First-principles data

| Formula | Case | Theory | Remark | Lower bound on log10 of the TiSi₂(001):SiO₂ uptake-rate ratio at 150 °C | Lower bound on log10 of the TiSi₂(001):SiO₂ uptake-rate ratio at 250 °C | Lower bound on log10 of the TiSi₂(001):SiO₂ uptake-rate ratio at 350 °C | Upper limit of lg(R_TiSi₂(001)/R_SiO₂) at T = 150 °C | Upper limit of lg(R_TiSi₂(001)/R_SiO₂) at T = 250 °C | Upper limit of lg(R_TiSi₂(001)/R_SiO₂) at T = 350 °C |
|---|---|---|---|---|---|---|---|---|---|
| bare C54-TiSi2(001) versus amorphous SiO2 with 4.1 OH per nm² | initial uptake of HfCl4 after the inhibitor aniline (100 Pa; a full layer wherever it stays), precursor at 10 Pa | transition-state theory on rev-vdW-DF2//r2SCAN+rVV10 (no better than guessing on published processes) | this method missed its lab check on sticking probabilities; first steps on ideal surfaces, not a film's selectivity; one patch of a glass that a learned potential made; the limits are for a further step that takes 1 s or no time; the slab has a lower form; this approach missed its lab check on selectivity; uptake on TiSi2(001) is rough | -37.0 | -32.9 | -29.8 | -21.8 | -18.2 | -15.3 |